Calculated properties

Calculations on Al4RhYGe2 (11-20) in R-3m, #166 (4.1 Å thick film) with PBEsol yield a surface energy of 1.29 J/m².
With PBEsol, we obtain for NiTa2Ge (001) in P21/m, #11 (13.1 Å thick film) a surface energy of 2.55 J/m².
With PET-OMat-S (machine-learned potential), we obtain for SnAuSbTe3 (010) in P21/m, #11 (4.3 Å thick film) a surface energy of 0.12 J/m².
Calculations on CuAgScY (110) in F-43m, #216 (7.2 Å thick film) with SevenNet-l3i5 (machine-learned potential) yield a surface energy of 0.79 J/m².